Calculated properties

Within MGGAC, hafnium incorporated on the zirconium sublattice in Zr2ZnGa3 in R-3m (1 out of 8) is found to have a density of states within about 0.4 eV of the Fermi energy of 0.428 states/eV per atom.
Within HSE03, cobalt incorporated on the aluminum sublattice in B20 PtAl (1 out of 16) is found to have a density of states within about 0.4 eV of the Fermi energy of 0.243 states/eV per atom, a spin polarisation of the electronic states near the Fermi level of 10.16 %, a net magnetic moment of the simulation cell (spin only) of 2.36 Bohr magnetons and a largest single-site spin moment (m_max) of 2.500 Bohr magnetons.
Within DFT (r2SCAN), TaIrZn2 in F-43m (remark: doubtful: the gap is so narrow that the bands may be inverted) is found to have a conduction-band effective mass of 0.78 m_0.
Silver incorporated on the manganese sublattice in B2 MnPd in Pm-3m (6.25% Ag doping) was studied in v2-sregTM (remark: not the ground state), where its density of states within about 0.4 eV of the Fermi energy equals 0.488 states/eV per atom, its spin polarisation of the electronic states near the Fermi level equals -41.08 %, its net magnetic moment of the simulation cell (spin only) equals 67.76 Bohr magnetons and its largest single-site spin moment (m_max) equals 4.019 Bohr magnetons.
Within PET-OMat-S (machine-learned potential), the BaAgCuSb2(100) surface in P4/nmm (film thickness 9.4 Å) is found to have a surface energy γ of 0.51 J/m^2.
Within DFT (r2SCAN), NiRhF6 in P312 is found to have a VRH shear modulus G of 43.44 GPa, an E_Hill of 111.8 GPa, an elastic stiffness c11 of 126.4 GPa, an elastic stiffness c12 of 54.84 GPa, an elastic stiffness c13 of 70.67 GPa and an elastic stiffness c33 of 147.5 GPa.
Ge substituting for Si (8-fold site) in Sc2Pt4AlSi3 in P-4m2 (1 in 12) was studied in DFT (r2SCAN), where its lattice parameter a equals 3.938 Å, its c-axis length equals 10.60 Å, its avg. dopant–NN distance (8 neighbors) equals 2.665 Å and its relative change in mean atomic volume equals 0.385 %.
Within r2SCAN+SOC, bismuth incorporated on the phosphorus sublattice (next to 3 Nb and 3 Ti) in TiNb3C2P2 in P3m1 (1 out of 8) (remark: doubtful: it includes the strain energy of another functional's geometry) is found to have a ΔE_sub of 3.50 eV.
Titanium incorporated on the vanadium sublattice in Heusler VNi2Ga (1 out of 8) was studied in DFT (PBEsol), where its ΔE_sub equals -1.08 eV.
Within DFT (r2SCAN), MgCu2I4 in I-42m is found to have a K_0 of 21 GPa.
the CdSiN2(010) surface in Pna21 (film thickness 16.7 Å) was studied in HISS (remark: doubtful: it includes the strain energy of another functional's geometry), where its surface energy γ equals 1.96 J/m^2.
Gold incorporated on the palladium sublattice in TiPd2 in I4/mmm (1 out of 18) was studied in MS2, where its density of states within about 0.4 eV of the Fermi energy equals 0.601 states/eV per atom.
Within DFT (r2SCAN), hafnium incorporated on the yttrium sublattice in MgYSc4 in P4/mmm (1 out of 4) is found to have a density of states within about 0.4 eV of the Fermi energy of 1.463 states/eV per atom.
A sheet of 1T'-WTe2 in P21/m (3-layer slab) was studied in optPBE-vdW, where its density of states within about 0.2 eV of the Fermi energy equals 0.186 states/eV per atom.
Ba2Sr3Au2O8 in Fmm2 was studied in hybrid DFT (HSE06), where its enthalpy of formation equals -1.99 eV/atom.
Within LAK, the Rb2CaSn2Se4(100) surface in C2/m (film thickness 7.7 Å) is found to have a computed bandgap of 1.82 eV.
Within DFT (r2SCAN), niobium incorporated on the tantalum sublattice in TaMnGe in P-62m (1 out of 9) (remark: doubtful: it includes the strain energy of another functional's geometry) is found to have a ΔE_sub of -0.66 eV.
Within rev-vdW-DF2, Sn2TiTe5Se in Cm is found to have an enthalpy of formation of -0.32 eV/atom.
A neutral ruthenium monovacancy in RuRh2 in I4/mmm (calculated in a cell of 27 atoms) was studied in DFT (r2SCAN), where its average outward displacement of the defect's nearest neighbors equals -0.015 Å and its maximum host-atom displacement equals 0.045 Å.
Within MACE-MPA-0 (machine-learned potential), the SrAuAg(11-20) surface in P-6m2 (film thickness 7.1 Å) is found to have a surface energy γ of 0.61 J/m^2.
A neutral scandium-on-magnesium antisite in Mg2ScAu4Al in R-3m (supercell size: 32 atoms, reference: pure elements) was studied in DFT (PBEsol), where its formation energy equals -0.57 eV.
Within optB88-vdW, a neutral antimony monovacancy (site 2 of 2) in Ba8Sb5Te in I-4 (calculated in a cell of 28 atoms) (remark: doubtful: the average over energy may be far from the value at the Fermi level itself, and can even change the other way) is found to have a density of states within about 0.4 eV of the Fermi energy of 0.119 states/eV per atom.
A neutral cobalt monovacancy (site 5 of 5) in TiTaRuCo5 in Pmm2 (calculated in a cell of 32 atoms) was studied in r2SCAN+rVV10, where its density of states within about 0.4 eV of the Fermi energy equals 0.748 states/eV per atom, its spin polarisation of the electronic states near the Fermi level equals -70.07 %, its net magnetic moment of the simulation cell (spin only) equals 20.17 Bohr magnetons and its largest single-site spin moment (m_max) equals 1.627 Bohr magnetons.
The (10-10) surface of CoPt2O6 in P-31m (13.2 Å film) was studied in DFT (r2SCAN), where its density of states within about 0.2 eV of the Fermi energy equals 0.435 states/eV per atom, its spin polarisation of the electronic states near the Fermi level equals -66.65 % and its largest single-site spin moment (m_max) equals 2.890 Bohr magnetons.